Calculations on monoclinic Co2CuFeLa4Ge8 (space group Cm, No. 8) (-3% (001) biaxial strain) with HSE06 yield a near-Fermi-level density of states (DOS, window half-width ≈ 0.4 eV) of 0.293 states/eV per atom, a ΔE vs. the undeformed cell of 19.77 meV atom⁻¹ and a mean biaxial stress (tension positive) of -5.727 GPa. With r2SCAN-L, we obtain for monoclinic Co2Zr2TiHfSi6 (space group Cm, No. 8) a near-Fermi-level density of states (DOS, window half-width ≈ 0.4 eV) of 0.714 states/eV per atom. Calculations on CoAg2Cu3Sn6 (space group P3m1) with HSE06 yield a near-Fermi-level density of states (DOS, window half-width ≈ 0.4 eV) of 0.317 states/eV per atom. Calculations on orthorhombic NiCoAs (space group Pnma, No. 62) with TPSS yield a near-Fermi-level density of states (DOS, window half-width ≈ 0.4 eV) of 0.630 states/eV per atom. With PBEsol, we obtain for SrCa2Ni9 (space group R-3m) (remark: doubtful: the average over energy may be far from the value at the Fermi level itself, and can even change the other way) a near-Fermi-level density of states (DOS, window half-width ≈ 0.4 eV) of 1.128 states/eV per atom. Calculations on monoclinic Mo2VO8 (space group C2/m, No. 12) (same cell size and shape as TaMo2O8) with v2-sregTM yield a near-Fermi-level density of states (DOS, window half-width ≈ 0.4 eV) of 0.208 states/eV per atom, an electron spin polarization in an energy window around E_F of 88.90 % and a max. atomic spin moment m_s of 0.849 μ_B. With r2SCAN, we obtain for hexagonal Pd13Ti3 (space group P-6m2, No. 187) (same cell size and shape as Ti3Ni13) a near-Fermi-level density of states (DOS, window half-width ≈ 0.4 eV) of 0.585 states/eV per atom. With SCAN+rVV10, we obtain for orthorhombic Ag3FeF7 (space group Cmmm, No. 65) (+5.4% shear, axes [100] and [001]) a near-Fermi-level density of states (DOS, window half-width ≈ 0.4 eV) of 0.332 states/eV per atom, an electron spin polarization in an energy window around E_F of 61.16 %, a max. atomic spin moment m_s of 4.253 μ_B, a ΔE vs. the undeformed cell of 1.590 meV atom⁻¹ and a shearing stress (τ) of 0.778 GPa. With optB88-vdW, we obtain for Hf6Co4Cu5Au (space group Amm2) (-2.4% uniaxial strain along [001]) a near-Fermi-level density of states (DOS, window half-width ≈ 0.4 eV) of 0.740 states/eV per atom. Calculations on monoclinic SnGeSi7C3 (space group Cm, No. 8) (-1.5% (001) biaxial strain) with PBEsol yield a near-Fermi-level density of states (DOS, window half-width ≈ 0.4 eV) of 0.210 states/eV per atom, a ΔE vs. the undeformed cell of 4.594 meV atom⁻¹ and a mean biaxial stress (tension positive) of -3.058 GPa. Calculations on Cu2ZnGaTe4 (space group Aem2) with r2SCAN+SOC yield a near-Fermi-level density of states (DOS, window half-width ≈ 0.4 eV) of 0.379 states/eV per atom. Calculations on trigonal NbZrHf2S8 (space group P3m1, No. 156) with optB88-vdW yield a near-Fermi-level density of states (DOS, window half-width ≈ 0.4 eV) of 0.237 states/eV per atom. With r2SCAN+SOC, we obtain for GeSnC (space group Fdd2) (remark: doubtful: the cells may differ in a second way, such as a distortion that only some of them made, so their differences needn't come from the stated change) a near-Fermi-level density of states (DOS, window half-width ≈ 0.4 eV) of 0.308 states/eV per atom. Calculations on triclinic PtNi3Pd8 (space group P1, No. 1) (uniaxial strain ε = +0.8% along [100]) with HSE06 yield a near-Fermi-level density of states (DOS, window half-width ≈ 0.4 eV) of 0.392 states/eV per atom, an electron spin polarization in an energy window around E_F of -35.75 % and a max. atomic spin moment m_s of 1.470 μ_B. Calculations on TaNbN2 (space group P-3m1) (on the lattice of TaMoN2) with r2SCAN yield a near-Fermi-level density of states (DOS, window half-width ≈ 0.4 eV) of 0.259 states/eV per atom. With BEEF-vdW, we obtain for Cr3Hf2Ta3C8 (space group P2/m) (+4.5% uniaxial strain along [001]) a near-Fermi-level density of states (DOS, window half-width ≈ 0.4 eV) of 0.549 states/eV per atom, an electron spin polarization in an energy window around E_F of 22.35 % and a max. atomic spin moment m_s of 1.882 μ_B.